DFT results

vdW-DF3-opt2 gives Eu$_{2}$O$_{6}$S (space group C2/c) a cell parameter a of 13.643 angstrom, a b of 4.216 angstrom, a c-axis lattice parameter of 8.170 angstrom and a unit-cell angle β of 107.78 degrees.